pyrite RuS2 (Pa-3): calculated and measured properties

Band gap
- expt.: 1.3 eV (indirect)
- calculated, QSGW with the vertex: 1.76 eV
- calculated, HSE06+D3: 1.88 eV

Formation energy
- expt.: -206 kJ/mol, or -0.7117 eV/atom (formation enthalpy, 298 K)
- expt.: -48.1 kcal/mol, or -0.695 eV/atom (formation enthalpy, 298 K)
- calculated, HSE06+D3: -0.915 eV/atom